Simulation summary

When the K-Au-Bi compound K3Au3Bi2 in R-3m is calculated with DFT-PBE, the magnetic moment is 0.0 μB/atom. We ran r2SCANh on F2 Hg1 O4 Zr2 in Imm2 and found that its cell volume per atom is 13 A^3/atom. We ran DFT-r2SCAN on the Mn-In compound MnIn2 in P4/mmm and found that its density is 6.99 g/cm³, its cohesive energy (E_coh) is 2.73 eV atom⁻¹ and its DOS(E_F) is 0.337 per eV per atom. When NaMgAlF6 (sodium magnesium aluminum fluoride) in R3 is calculated with DFT-r2SCAN, the magnetic moment is 0.0 μB/atom. We ran DFT-r2SCAN on Li5CuS3 (lithium copper sulfide) in P4/nmm and found that its density is 2.39 g/cm³, its ΔE vs. competing phases is 20 meV/atom and its cohesive energy (E_coh) is 3.57 eV atom⁻¹. When W2IrB2 in Cmmm is calculated with DFT-r2SCAN, the bulk elastic modulus is 348 GPa. We ran DFT-r2SCAN on tetragonal ZrO2 and found that its magnetic moment is 0.0 μB/atom. We ran DFT-r2SCAN on CaAuSb (calcium gold antimonide) in P6_3mc and found that its formation energy from the elements is -0.9 eV atom⁻¹.